Calculated properties

Q: What does RPBE on rescaled rev-vdW-DF2 geometries give for the tetragonal MoSi2(110) surface (Mo/Si-terminated) containing one P-on-Mo point defect 4.6 Å deep (P does not stay on-site when relaxed) (remark: the same calculation in rev-vdW-DF2 missed its lab check on pure metals)?
A: The ΔE_sub (P from PH3(g) − 3/2 H2(g), Mo to Mo(s)) is 4.72 eV.